Calculated properties

We ran r2SCAN on a (110) slab of Sr₄GeN₄ (space group C2/c) and found that its E_surf is 0.86 J m-2.
We ran r2SCAN on CaGaAlGe (space group P3̄m1) and found that its magnetic moment per atom is 0.00 μ_B/atom.
When TiWN2 (space group Imm2) is calculated with r2SCAN, the density is 11.02 g cm⁻³, the energy above the convex hull of competing phases is -9 meV/atom, the crystal binding energy relative to isolated atoms is 6.78 eV per atom and the density of states at the Fermi level is 0.04 per eV per atom.
We ran r2SCAN+rVV10 on Mg₃W₄Se₄S₄Cl₆ (space group P3) and found that its density is 5.32 g cm⁻³, its energy above the convex hull of competing phases is 21 meV/atom and its crystal binding energy relative to isolated atoms is 4.69 eV per atom.
When chalcopyrite InGaAs₂ is calculated with r2SCAN+rVV10, the density is 5.52 g cm⁻³, the energy above the convex hull of competing phases is 8 meV/atom and the crystal binding energy relative to isolated atoms is 3.34 eV per atom.
We ran r2SCAN on Na₅SbO₅ (space group C2/c) and found that its shear modulus μ is 24 GPa and its Young's modulus (Y) is 62 GPa.
We ran r2SCAN on a (001) slab of Cu₁₁As (space group P4/mmm) (another cut) and found that its E_surf is 1.10 J m-2.
When PbCu₂SiS₄ (space group Ama2) (elements: metals) is calculated with HSE06, the lowest antisite pair formation energy is 0.77 eV.
We ran r2SCAN on the (111) surface of Ta2Co3Rh3 (space group Im-3m) and found that its E_surf is 2.43 J m-2.
We ran r2SCAN+U on PbMo₃O₆(PO₄)₂ (space group P2₁/m) and found that its E_f(V_O) at the surface is 3.32 eV.
When InV5O8 (space group C2/m) is calculated with r2SCAN, the formation energy from the elements is -2.38 eV per atom.
When Be2GeSiP4 (space group I-4) is calculated with r2SCAN+rVV10, the incompressibility is 97 GPa.
We ran r2SCAN on a (001) slab of Lu₃Hf₂N₅ (space group I4/mmm) (slab: large) and found that its energy of hydrogen adsorption with the regularized-restored SCAN (r²SCAN) functional is -0.32 eV.
We ran r2SCAN on V₅B₂HSe (space group I4/mcm) and found that its atomic volume is 10.1 Å^3/atom.
We ran PBEsol on LaZr₃₅ (space group P6̄m2) and found that its incompressibility is 95 GPa.
We ran r2SCAN on Nb10O23 (space group C2/m) and found that its density is 4.69 g cm⁻³, its energy above the convex hull of competing phases is 17 meV/atom, its crystal binding energy relative to isolated atoms is 6.77 eV per atom and its density of states at the Fermi level is 0.19 per eV per atom.
We ran r2SCAN+rVV10 on La₄In₂Se₇ (space group P2₁/m) and found that its magnetic moment per atom is 0.00 μ_B/atom.
We ran HSE06 on KAg2PS4 (space group I-42m) and found that its formation energy from the elements is -0.58 eV per atom.
When Ba₃GeO (space group R3̄c) is calculated with r2SCAN+rVV10, the atomic volume is 30.4 Å^3/atom.
When YZr₃ON₃ (space group Pm3̄m) is calculated with r2SCAN, the density is 6.94 g cm⁻³, the energy above the convex hull of competing phases is 237 meV/atom, the crystal binding energy relative to isolated atoms is 6.85 eV per atom and the density of states at the Fermi level is 0.35 per eV per atom.
We ran r2SCAN on Mg₄TaNbN₆ (space group C2) and found that its magnetic moment per atom is 0.00 μ_B/atom.
When Si on P's site in Al6AsP5 (space group P31m) is calculated with the study of a defect (r2SCAN+rVV10, against HSE06's band edges), the ΔHf of the defect at EF = E_VBM + Eg/2 in its most favorable growth limit is 1.02 eV.
We ran r2SCAN on CuCdGaS₃ (space group Cm) and found that its incompressibility is 74 GPa.
We ran r2SCAN+U on FeAl(AsO₄)₂ (space group C2) and found that its largest atomic magnetic moment is 3.84 μ_B, its spontaneous magnetization is 0.00 T and its energy of the lowest non-ferromagnetic order relative to the ferromagnetic state is -1 meV per magnetic atom.
When MgPt₂Al (space group I4/mmm) is calculated with r2SCAN+rVV10, the theoretical band-gap energy is 0.00 eV.
We ran r2SCAN on SmZr₂N₃ (space group P3̄m1) (remark: 4f levels left out) and found that its theoretical band-gap energy is 0.00 eV.
We ran r2SCAN on a (101̄) slab of Li₂ZnSnSe₂S₂ (space group P2₁) and found that its E_surf is 0.28 J m-2.
When quadruple perovskite YCu₃Fe₄O₁₂ (space group Im3̄) (element: O) is calculated with r2SCAN+U, the E_f(V_O) at the surface is -0.06 eV.
We ran r2SCAN+U on Zn₂FeAl₃O₈ (space group R3̄m) and found that its largest atomic magnetic moment is 4.00 μ_B, its spontaneous magnetization is 0.00 T and its energy of the lowest non-ferromagnetic order relative to the ferromagnetic state is -14 meV per magnetic atom.
When Ac₂OsN₃ (space group Immm) is calculated with r2SCAN+rVV10, the formation energy from the elements is -1.02 eV per atom.
When Fe₃CoRh₄ (space group Im3̄m) is calculated with r2SCAN, the shear modulus μ is 96 GPa and the Young's modulus (Y) is 251 GPa.
We ran r2SCAN on PtReN₂ (space group P6̄m2) and found that its incompressibility is 331 GPa.